Computed values

rev-vdW-DF2 predicts that the reaction MoCp2Cl2* → Mo(cyclo[CCHCHCHCH])CpCl2* + H* on Mo(110) precovered with 24.0 B per nm² (1.75 nm² cell) (remark: this method missed its lab check on clean surfaces' barriers; the barrier may be too high, as the path starts above the reactants' lowest state; the search may have missed a lower arrangement of the layer; it binds differently on the clean surface; further bonds break past the saddle) has a difference in gas-referenced transition-state energy between the covered and clean surfaces (covered − clean) of 1.90 eV. r2SCAN+rVV10//rev-vdW-DF2 gives decomposition of adsorbed RuCl2(CO)3 to adsorbed RuCl2(CO)2 and adsorbed CO on Ru(0001) with 3.9 preadsorbed Cl atoms per nm² (cell cross-section 1.02 nm^2) (remark: the same calculation in rev-vdW-DF2 missed its lab check on clean surfaces' barriers; the saddle has no imaginary mode on a rigid slab; the layer rearranges into a higher form than its reference, and a lower one may exist) a difference in gas-referenced transition-state energy between the covered and clean surfaces (covered − clean) of 0.79 eV.